DFT results

[PBEsol+SOC + Landauer transport] bcc W Σ13(510)[001] symmetric tilt GB with B solute, interstitial solute, 3.91×10¹⁴ atoms/cm² (remark: the same calculation in r2SCAN missed its lab check on pure metals' clean boundaries; may not be converged): solute contribution to the specific grain boundary resistance = 0.271 fΩ m², specific resistance = 1.21 fΩ m², mean electron reflection probability = 49.7 %, area-normalized Landauer conductance = 0.4093 ×10¹⁵ S/m²